formula & symmetry & system & theory & remark & result \\
\hline
Ta2MoCo9 & R3m & - & DFT (PBEsol) & - & density of states within about 0.4 eV of the Fermi level 0.988 states/eV per atom \\
Sn2SiGe5 & Cm & - & DFT (PBE) & - & density of states within about 0.4 eV of the Fermi level 0.093 states/eV per atom; energy of mixing from SnSi3 and SnGe3 in the R3m structure 4.652 meV/atom \\
CuAl2-type RhZr$_{2}$ & - & substitutional gold on the rhodium site, substitution level 1/8 & DFT (PBEsol) & - & density of states within about 0.4 eV of the Fermi level 1.223 states/eV per atom \\
C$_{2}$CuN$_{2}$S$_{2}$ & - & two-dimensional structure & DFT (LDA) & - & density of states within about 0.4 eV of the Fermi level 0.260 states/eV per atom \\
CuAl2-type NiTa$_{2}$ & - & - & DFT (PBE) & - & density of states within about 0.4 eV of the Fermi level 0.934 states/eV per atom \\
NaGa3 & Fm-3m & - & r²SCAN+D4 & doubtful & density of states within about 0.4 eV of the Fermi level 0.227 states/eV per atom \\
CGe$_{4}$Si$_{7}$ & Cm & neutral vacant silicon site (site 3 of 7), 36-atom supercell & GFN1-xTB (tight binding) & - & density of states within about 0.4 eV of the Fermi level 0.270 states/eV per atom \\
HfMoN$_{2}$ & P$\bar{6}$m2 & neutral nitrogen self-interstitial, 36-atom supercell & DFT (PBE) & - & density of states within about 0.4 eV of the Fermi level 0.234 states/eV per atom \\
Ge$_{2}$PbSi & P3m1 & neutral vacant germanium site (next to 1 Pb and 3 Si), 32-atom supercell & DFT (PBE) & - & density of states within about 0.4 eV of the Fermi level 0.311 states/eV per atom \\
TaNbCN & Pmm2 & Ge substituting for C (next to 2 Nb and 4 Ta), 1 in 8 & DFT (r2SCAN) & - & density of states within about 0.4 eV of the Fermi level 0.518 states/eV per atom \\
hexagonal MnNiGe & P63/mmc & Au substituting for Ni, 25% Au & DFT (PBEsol) & - & density of states within about 0.4 eV of the Fermi level 0.594 states/eV per atom; spin polarisation near the Fermi level -18.10 %; net spin moment of the cell 12.9 μB; largest spin moment on one atom 3.862 μB \\
NbTi3O8 & Cmmm & N substituting for O (site 2 of 3), 12.5% N & DFT (PBEsol) & - & density of states within about 0.4 eV of the Fermi level 0.000 states/eV per atom \\